{"compound": "Ba2PdSn2", "space_group": "C2/m", "method": "DFT (r2SCAN)", "elastic constant (C46) [GPa]": -1.3}
{"compound": "hexagonal Zr₄C₂PS", "space_group": "P6̄m2, no. 187", "method": "DFT (r2SCAN)", "formation energy [eV per atom]": -1.39}
{"compound": "tetragonal Sr₂Cu₃AuAs₄", "space_group": "P4̄m2, no. 115", "method": "DFT (r2SCAN)", "states at the Fermi level [per eV per atom]": 0.37}
{"compound": "hexagonal Nb₄ZnC₂Sb", "space_group": "P6̄m2, no. 187", "method": "DFT (r2SCAN)", "volume [Å³ per atom]": 15.2}
{"compound": "hexagonal La₃Ni₃Sn", "space_group": "P6₃/m, no. 176", "method": "DFT (r2SCAN)", "permittivity at 633 nm (ε1)": -2.4, "permittivity at 633 nm (ε2)": 28}
{"compound": "Sc3ZnO", "space_group": "C2/m", "method": "DFT (r2SCAN)", "width of hyperbolic range [eV]": 0.00, "mean interband ε2 from 800 to 2500 nm": 35}
{"compound": "tetragonal BaSr₂Eu₂Cl₁₀", "space_group": "I4/mmm, no. 139", "method": "r²SCAN+rVV10", "site moments (Eu) [μB]": 6.90}
{"compound": "orthorhombic FrK₃Te₂", "space_group": "Pmc2₁, no. 26", "method": "r²SCAN+rVV10", "formation energy [eV per atom]": -1.21}
{"compound": "MgIrPdZn", "space_group": "F-43m", "method": "DFT (r2SCAN)", "plasma frequency [eV]": 6.20, "rms Fermi velocity [×10⁵ m/s]": 8.01, "resistivity times mean free path [×10⁻¹⁶ Ω m²]": 11.2}
{"compound": "trigonal CsHo(SeO₄)₂", "space_group": "P3̄, no. 147", "method": "DFT (r2SCAN)", "mean electron effective mass [electron masses]": 0.63}
{"compound": "Ni4Pd4Pt", "space_group": "I4/mmm", "method": "DFT (r2SCAN)", "density [g/cm³]": 11.9}
{"compound": "monoclinic Mo₂Cr₃B₄", "space_group": "P2₁/c, no. 14", "method": "DFT (r2SCAN)", "field gradient Vzz (Mo) [×10²¹ V/m²]": 4.71, "field gradient's asymmetry (Mo)": 0.30, "quadrupole coupling size (Mo) [MHz]": 2.51, "highest NQR line (Mo) [MHz]": 0.740}